DFT results

Crystal, Symmetry, Functional, Result
CoRu2Sc3, "Cmmm, orthorhombic", r2SCAN, formation energy -0.48 eV/atom
hcp titanium, -, revTPSS, density of states within about 0.4 eV of the Fermi level 1.296 states/eV per atom